At the DFT (r2SCAN) level, Ba2B5O9(OH) [P21/c] shows an effective mass of electrons of 0.75 m_e. According to DFT (r2SCAN), SrYNi2P2 [P-3m1] has a shear modulus G of 55.5 GPa, a modulus of elasticity in tension of 142 GPa, a Poisson's ratio of 0.27, a volumetric mass density of 5.39 g cm⁻³, a B of 103 GPa and a universal anisotropy factor AU of 0.12.